Computed values

HfSi2O6 (C2/c, no. 15), positive charge carriers (holes); HSE06 + SOC; thermopower at 600 K for a doping level of 1e+18 cm⁻³: 788 μV K⁻¹; thermopower at 600 K for a doping level of 1e+19 cm⁻³: 589 μV K⁻¹; thermopower at 600 K for a doping level of 1e+20 cm⁻³: 392 μV K⁻¹; thermopower at 600 K for a doping level of 1e+21 cm⁻³: 199 μV K⁻¹
Mg2Al2Te2S3 (P-3m1, no. 164), electron carriers; HSE06 + SOC; thermopower at 600 K for a doping level of 1e+18 cm⁻³: -602 μV K⁻¹; thermopower at 600 K for a doping level of 1e+19 cm⁻³: -405 μV K⁻¹; thermopower at 600 K for a doping level of 1e+20 cm⁻³: -216 μV K⁻¹; thermopower at 600 K for a doping level of 1e+21 cm⁻³: -72 μV K⁻¹
AgVF6 (C2/m), electrons; HSE06 + SOC (remark: The electrons are so heavy that they may hop rather than move in bands, which the calculation assumes); thermopower at 600 K for a doping level of 1e+18 cm⁻³: -839 μV K⁻¹; thermopower at 600 K for a doping level of 1e+19 cm⁻³: -640 μV K⁻¹; thermopower at 600 K for a doping level of 1e+20 cm⁻³: -442 μV K⁻¹; thermopower at 600 K for a doping level of 1e+21 cm⁻³: -245 μV K⁻¹
SrRh2Ga2 (Fddd, no. 70), electron carriers; HSE06 + SOC; thermopower at 600 K for a doping level of 1e+18 cm⁻³: -76 μV K⁻¹; thermopower at 600 K for a doping level of 1e+19 cm⁻³: -117 μV K⁻¹; thermopower at 600 K for a doping level of 1e+20 cm⁻³: -244 μV K⁻¹; thermopower at 600 K for a doping level of 1e+21 cm⁻³: -127 μV K⁻¹